ωB97M-V//ωB97X-D3(BJ) predicts that the gas-phase dissociative ionization e⁻ + MoCp2Cl2 → MoCpCl2⁺ + Cp + 2 e⁻ (remark: not checked against measurements) has a thermochemical reaction threshold ΔE(0 K) of 9.89 eV.
B2GP-PLYP-D3(BJ)//ωB97X-D3(BJ) predicts that the gas-phase dipolar dissociation e⁻ + Se(CF3)2 → Se(CF3)⁻ + CF3⁺ + e⁻ (remark: not checked against measurements) has a thermochemical reaction threshold ΔE(0 K) of 8.75 eV.
PBE0-D3(BJ)//ωB97X-D3(BJ) gives the gas-phase dissociative electron attachment e⁻ + nBuSH → nBu⁻ + SH (parent molecule: 1-butanethiol) (remark: not checked against measurements) a thermochemical reaction threshold ΔE(0 K) of 3.25 eV.
B2GP-PLYP-D3(BJ)//ωB97X-D3(BJ) gives the gas-phase dissociative electron attachment e⁻ + ZrCl4(thf) → ZrCl3(thf)⁻ + Cl (thf: tetrahydrofuran) (remark: not checked against measurements; a ground state's spin is unsure) a thermochemical reaction threshold ΔE(0 K) of 4.23 eV.
CCSD(T)//ωB97X-D3(BJ) predicts that the gas-phase dissociative ionization e⁻ + SiMe(SiH3) → SiMe⁺ + SiH3 + 2 e⁻ (remark: not checked against measurements) has a thermochemical reaction threshold ΔE(0 K) of 9.58 eV.
PBE0-D3(BJ)//ωB97X-D3(BJ) predicts that F⁻ formation from gaseous ZrF2Cl by electron-induced ion-pair dissociation, leaving ZrFCl⁺ (remark: not checked against measurements) has a thermochemical reaction threshold ΔE(0 K) of 10.74 eV.
ωB97M-V//ωB97X-D3(BJ) predicts that the gas-phase dissociative electron attachment e⁻ + SnF4(OH2) → SnF3(OH2) + F⁻ (remark: not checked against measurements) has a thermochemical reaction threshold ΔE(0 K) of 1.35 eV.
B2GP-PLYP-D3(BJ)//ωB97X-D3(BJ) predicts that the gas-phase DI channel e⁻ + SbHBr → 2e⁻ + SbBr⁺ + H (remark: not checked against measurements) has a thermochemical reaction threshold ΔE(0 K) of 10.59 eV.
CCSD(T)//ωB97X-D3(BJ) gives the gas-phase dissociative ionization e⁻ + AlHMe → AlMe⁺ + H + 2 e⁻ (remark: not checked against measurements) a thermochemical reaction threshold ΔE(0 K) of 9.78 eV.
ωB97M-V//ωB97X-D3(BJ) predicts that the gas-phase dissociative ionization e⁻ + SnCl3(acac) → SnCl3 + acac⁺ (rearranged) + 2 e⁻ (acac: acetylacetonato) (remark: not checked against measurements) has a thermochemical reaction threshold ΔE(0 K) of 11.37 eV.
r2SCAN-D4//ωB97X-D3(BJ) predicts that the gas-phase dissociative electron attachment e⁻ + GaMe3(PMe3) → GaMe2(PMe3) + CH3⁻ (remark: not checked against measurements) has a thermochemical reaction threshold ΔE(0 K) of 3.08 eV.
PBE0-D3(BJ)//ωB97X-D3(BJ) predicts that the gas-phase dissociative electron attachment e⁻ + HNEtMe → NEtMe + H⁻ (parent molecule: ethylmethylamine) (remark: not checked against measurements) has a thermochemical reaction threshold ΔE(0 K) of 3.19 eV.
PBE0-D3(BJ)//ωB97X-D3(BJ) gives the dissociative attachment process e + HfHF2 → H + HfF2⁻ in the gas phase (remark: not checked against measurements) a thermochemical reaction threshold ΔE(0 K) of 2.13 eV.
ωB97M-V//ωB97X-D3(BJ) gives the gas-phase dissociative electron attachment e⁻ + SiH2Me → SiHMe + H⁻ (remark: not checked against measurements) a thermochemical reaction threshold ΔE(0 K) of 1.99 eV.
r2SCAN-D4//ωB97X-D3(BJ) gives the gas-phase dissociative electron attachment e⁻ + GaMe2Br → GaMe2 + Br⁻ (remark: not checked against measurements) a thermochemical reaction threshold ΔE(0 K) of 0.80 eV.
CCSD(T)//ωB97X-D3(BJ) predicts that the loss of H⁻ from CH2I on gas-phase electron attachment to leave neutral CHI (remark: not checked against measurements; a ground state's spin is unsure; spin-contaminated) has a thermochemical reaction threshold ΔE(0 K) of 3.67 eV.
B2GP-PLYP-D3(BJ)//ωB97X-D3(BJ) predicts that the gas-phase dissociative electron attachment e⁻ + La(tBu)Cl2 → La(tBu)Cl⁻ (rearranged) + Cl (remark: not checked against measurements) has a thermochemical reaction threshold ΔE(0 K) of 4.48 eV.
ωB97M-V//ωB97X-D3(BJ) gives the gas-phase DEA process e⁻ + Si(NCO) → Si + NCO⁻ (remark: not checked against measurements) a thermochemical reaction threshold ΔE(0 K) of 1.23 eV.
ωB97M-V//ωB97X-D3(BJ) gives the dissociative attachment process e + TeH(SiH3) → H + Te(SiH3)⁻ in the gas phase (remark: not checked against measurements) a thermochemical reaction threshold ΔE(0 K) of 0.36 eV.
ωB97M-V//ωB97X-D3(BJ) gives the gas-phase dissociative electron attachment e⁻ + AsH2Et → AsH2⁻ + C2H5 (remark: not checked against measurements) a thermochemical reaction threshold ΔE(0 K) of 1.36 eV.
ωB97M-V//ωB97X-D3(BJ) gives the gas-phase DI channel e⁻ + CFClBr2 → 2e⁻ + CFClBr⁺ + Br a thermochemical reaction threshold ΔE(0 K) of 10.49 eV.
PBE0-D3(BJ)//ωB97X-D3(BJ) predicts that the gas-phase dissociative electron attachment e⁻ + MoCp2Me2 → MoCp2Me⁻ + CH3 (remark: not checked against measurements) has a thermochemical reaction threshold ΔE(0 K) of 1.12 eV.
CCSD(T)//ωB97X-D3(BJ) predicts that gas-phase CF3⁺ formation via e⁻ + SnH2(CF3) → SnH2 + CF3⁺ + 2e⁻ (remark: not checked against measurements) has a thermochemical reaction threshold ΔE(0 K) of 10.69 eV.
r2SCAN-D4//ωB97X-D3(BJ) gives the loss of F⁻ from C2F5COF on gas-phase electron attachment to leave neutral CF2CF2CFO (parent molecule: pentafluoropropionyl fluoride) (remark: not checked against measurements) a thermochemical reaction threshold ΔE(0 K) of 1.85 eV.